Simulation summary

Crystal & System & Method & Remark & Energy barrier for the surface reaction from the adsorbed initial state [eV] \\
\hline
reaction Ru(CH2CHCH2)(CH2CCH2)(cod)* → Ru(CH2CHCH2)(cod)* + CH2CCH2* on Ru(0001) & cod: 1,5-cyclooctadiene & rev-vdW-DF2 & this method missed its lab check; a bond is so stretched that an adsorbate may be little more than its pieces; the barrier may be far too high, as the path may not begin at the reactant's lowest pose & 0.45 \\
C2* → 2 C* on the Mo(110) surface & - & r2SCAN+rVV10//rev-vdW-DF2 & the same calculation in rev-vdW-DF2 missed its lab check & 1.82 \\